Simulation summary

r²SCAN+SOC gives LiB2N2H11 [No. 14] a spin-splitting energy ΔE (VB) of 0.00 meV, a valence-band spin-splitting coefficient α of 0.00 eV Å, a conduction-band spin splitting of 0.00 meV and a conduction band spin splitting parameter αc of 0.00 eV Å. r²SCAN+SOC predicts that C19H15N3O [P-1] has a spin-splitting energy ΔE (VB) of 0.00 meV, a valence-band spin-splitting coefficient α of 0.00 eV Å, a conduction-band spin splitting of 0.00 meV and a conduction band spin splitting parameter αc of 0.00 eV Å. r²SCAN+SOC predicts that Cs3ReH8 [No. 121] has a spin-splitting energy ΔE (VB) of 0.00 meV and a conduction-band spin splitting of 0.00 meV. r²SCAN+SOC predicts that Li2RuCdH6 [No. 8] has a spin-splitting energy ΔE (VB) of 0.00 meV, a conduction-band spin splitting of 2 meV and a conduction band spin splitting parameter αc of 0.07 eV Å. r²SCAN+SOC predicts that Ba2SnP2 [No. 14] has a spin-splitting energy ΔE (VB) of 0.00 meV, a valence-band spin-splitting coefficient α of 0.00 eV Å, a conduction-band spin splitting of 0.00 meV and a conduction band spin splitting parameter αc of 0.00 eV Å. r²SCAN+SOC predicts that KAgZrSe3 [No. 63] has a spin-splitting energy ΔE (VB) of 0.00 meV, a valence-band spin-splitting coefficient α of 0.00 eV Å, a conduction-band spin splitting of 0.00 meV and a conduction band spin splitting parameter αc of 0.00 eV Å. r²SCAN+SOC predicts that K3La2YO6 [No. 12] has a spin-splitting energy ΔE (VB) of 0.00 meV, a valence-band spin-splitting coefficient α of 0.00 eV Å, a conduction-band spin splitting of 0.00 meV and a conduction band spin splitting parameter αc of 0.00 eV Å. r²SCAN+SOC gives alpha-GaPO4 [No. 152] a spin-splitting energy ΔE (VB) of 1 meV and a conduction-band spin splitting of 0.00 meV. r²SCAN+SOC predicts that RbLi2AgBr4 [No. 121] has a spin-splitting energy ΔE (VB) of 0.00 meV and a conduction-band spin splitting of 0.00 meV. r²SCAN+SOC gives RbThS2F [No. 11] a spin-splitting energy ΔE (VB) of 0.00 meV, a valence-band spin-splitting coefficient α of 0.00 eV Å, a conduction-band spin splitting of 0.00 meV and a conduction band spin splitting parameter αc of 0.00 eV Å. r²SCAN+SOC predicts that GaSiTe3 [C2/m] has a spin-splitting energy ΔE (VB) of 0.00 meV, a valence-band spin-splitting coefficient α of 0.00 eV Å, a conduction-band spin splitting of 0.00 meV and a conduction band spin splitting parameter αc of 0.00 eV Å. r²SCAN+SOC gives NASICON-type AgSn2(PO4)3 a spin-splitting energy ΔE (VB) of 0.00 meV, a valence-band spin-splitting coefficient α of 0.00 eV Å, a conduction-band spin splitting of 0.00 meV and a conduction band spin splitting parameter αc of 0.00 eV Å. r²SCAN+SOC gives Rb2BaSrBr6 [No. 14] a spin-splitting energy ΔE (VB) of 0.00 meV, a valence-band spin-splitting coefficient α of 0.00 eV Å, a conduction-band spin splitting of 0.00 meV and a conduction band spin splitting parameter αc of 0.00 eV Å. r²SCAN+SOC predicts that NaTeO2Cl [No. 11] has a spin-splitting energy ΔE (VB) of 0.00 meV, a valence-band spin-splitting coefficient α of 0.00 eV Å, a conduction-band spin splitting of 0.00 meV and a conduction band spin splitting parameter αc of 0.00 eV Å. r²SCAN+SOC gives LiTlSnSe2 [No. 12] a spin-splitting energy ΔE (VB) of 0.00 meV, a valence-band spin-splitting coefficient α of 0.00 eV Å, a conduction-band spin splitting of 0.00 meV and a conduction band spin splitting parameter αc of 0.00 eV Å. r²SCAN+SOC predicts that Y4Se7S [No. 1] has a spin-splitting energy ΔE (VB) of 0.00 meV, a valence-band spin-splitting coefficient α of 0.23 eV Å and a conduction-band spin splitting of 0.00 meV. r²SCAN+SOC gives Li2HfTiRh2Ge2 [No. 115] a spin-splitting energy ΔE (VB) of 0.00 meV, a valence-band spin-splitting coefficient α of 0.06 eV Å and a conduction-band spin splitting of 0.00 meV. r²SCAN+SOC gives C14H10ClNO2 [No. 2] a spin-splitting energy ΔE (VB) of 0.00 meV, a valence-band spin-splitting coefficient α of 0.00 eV Å, a conduction-band spin splitting of 0.00 meV and a conduction band spin splitting parameter αc of 0.00 eV Å. r²SCAN+SOC gives Cs3KAu2O [No. 71] a spin-splitting energy ΔE (VB) of 0.00 meV, a valence-band spin-splitting coefficient α of 0.00 eV Å, a conduction-band spin splitting of 0.00 meV and a conduction band spin splitting parameter αc of 0.00 eV Å. r²SCAN+SOC predicts that Cs3Ge2Cl9 [No. 156] has a spin-splitting energy ΔE (VB) of 2 meV and a conduction-band spin splitting of 0.00 meV. r²SCAN+SOC predicts that La6Sb4O12Se3 [No. 227] has a spin-splitting energy ΔE (VB) of 0.00 meV, a valence-band spin-splitting coefficient α of 0.00 eV Å, a conduction-band spin splitting of 0.00 meV and a conduction band spin splitting parameter αc of 0.00 eV Å. r²SCAN+SOC gives CuBSeS [Cc] a spin-splitting energy ΔE (VB) of 8 meV, a valence-band spin-splitting coefficient α of 0.23 eV Å and a conduction-band spin splitting of 0.00 meV. r²SCAN+SOC predicts that CsHIF7 [No. 2] has a spin-splitting energy ΔE (VB) of 0.00 meV, a valence-band spin-splitting coefficient α of 0.00 eV Å, a conduction-band spin splitting of 0.00 meV and a conduction band spin splitting parameter αc of 0.00 eV Å. r²SCAN+SOC predicts that C10H8F6N8O [No. 9] has a spin-splitting energy ΔE (VB) of 0.00 meV and a conduction-band spin splitting of 0.00 meV. r²SCAN+SOC gives NaTl2Rh3F12 [No. 166] a spin-splitting energy ΔE (VB) of 0.00 meV, a valence-band spin-splitting coefficient α of 0.00 eV Å, a conduction-band spin splitting of 0.00 meV and a conduction band spin splitting parameter αc of 0.00 eV Å. r²SCAN+SOC gives RbYZnBr6 [No. 149] a spin-splitting energy ΔE (VB) of 22 meV, a valence-band spin-splitting coefficient α of 0.10 eV Å and a conduction-band spin splitting of 0.00 meV. r²SCAN+SOC gives Li3Al3SiO8 [R-3m] a spin-splitting energy ΔE (VB) of 0.00 meV, a valence-band spin-splitting coefficient α of 0.00 eV Å, a conduction-band spin splitting of 0.00 meV and a conduction band spin splitting parameter αc of 0.00 eV Å. r²SCAN+SOC predicts that C8H12O2 [No. 4] has a spin-splitting energy ΔE (VB) of 1 meV and a conduction-band spin splitting of 0.00 meV. r²SCAN+SOC gives ThZr2F12 [No. 12] a spin-splitting energy ΔE (VB) of 0.00 meV, a valence-band spin-splitting coefficient α of 0.00 eV Å, a conduction-band spin splitting of 0.00 meV and a conduction band spin splitting parameter αc of 0.00 eV Å. r²SCAN+SOC gives AcAlF6 [No. 166] a spin-splitting energy ΔE (VB) of 0.00 meV, a valence-band spin-splitting coefficient α of 0.00 eV Å, a conduction-band spin splitting of 0.00 meV and a conduction band spin splitting parameter αc of 0.00 eV Å. r²SCAN+SOC predicts that Cs2SrHgF6 [No. 225] has a spin-splitting energy ΔE (VB) of 0.00 meV, a valence-band spin-splitting coefficient α of 0.00 eV Å, a conduction-band spin splitting of 0.00 meV and a conduction band spin splitting parameter αc of 0.00 eV Å. r²SCAN+SOC gives Sn3O4 [P42/mbc] a spin-splitting energy ΔE (VB) of 0.00 meV, a valence-band spin-splitting coefficient α of 0.00 eV Å, a conduction-band spin splitting of 0.00 meV and a conduction band spin splitting parameter αc of 0.00 eV Å.